Computed values

Within a test of r²SCAN+rVV10's magnetic order (no splitting calculated), TlCu(SO4)(OH) in P21/m is found to have a mean altermagnetic splitting in HSE06 of 0.000 eV.
Within PBE, AgHgO4V in C2, No. 5 is found to have a formation energy of -1.27 eV per atom.
Within r2SCAN, As7CsNaRb in P1, No. 1 is found to have a volume of 35.8 Å³ per atom.
Gd2S4Zn in Fd-3m, No. 227 was studied in PBE, where its net magnetic moment equals 0.00 μB per atom.